Simulation summary

Pb<sub>2</sub>TeCl<sub>2</sub> (P-3m1, trigonal) was studied in DFT (LDA), where its average volume per atom equals 29 Å³ per atom.